FeScW2O8 (P-1) by r²SCAN+U -> crystallographic density Dx 7.17 g cm⁻³